DFT results

Calculations on monoclinic MgPd3Sb2 (C2/m, #12) with r²SCAN yield a heat of formation of -0.46 eV per atom.
With r²SCAN, we obtain for monoclinic Cs3PbF6 (P2_1/c, #14) a heat of formation of -2.69 eV per atom.
With r2SCAN+rVV10, we obtain for monoclinic ErBiCl6 (C2, #5) a heat of formation of -1.95 eV per atom.
With r²SCAN, we obtain for monoclinic RhAg2Au8 (C2/m, #12) a heat of formation of 0.01 eV per atom.
Calculations on monoclinic C10H18Cl2O2 (P2_1, #4) with r2SCAN+rVV10 yield a heat of formation of -0.31 eV per atom.
With r²SCAN, we obtain for monoclinic Sr2Ag4Zn (P2_1/m, #11) a heat of formation of -0.23 eV per atom.
Calculations on AsP3 (Pm) with r2SCAN+rVV10 yield a heat of formation of 0.04 eV per atom.
Calculations on Li2TiV3O8 (R-3m) with r2SCAN+U yield a heat of formation of -2.66 eV per atom.